First-principles data

According to rev-vdW-DF2, ordered LaYO2I1.5Br0.5 (I4mm) has a formation energy of -3.1 eV/atom.
At the HSE level, IrRhGe4 (P4/mmm) (remark: doubtful: it includes the strain energy of another functional's geometry) shows a formation energy of -0.4 eV/atom.